compound, case, method, "nearest-neighbour Mg–S distance, charge state 0 [Å]", "distance of the Mg atom from the lattice site, charge 0 [Å]"
zinc-blende ZnS, Mg at the Zn position (MgZn), DD-RSH-CAM, 2.38, 0.01